Computed values

According to HSE06 on r2SCAN geometries, an In atom (bonded to 5 O at 2.09 to 2.24 Å) in amorphous InGaZnO4 of low density (4.75 g/cm³) (defect-free, quenched sample 2) (remark: such values missed their lab check, which had only other elements; a learned potential made the glass) has a C_Q(¹¹⁵In) of 75 MHz.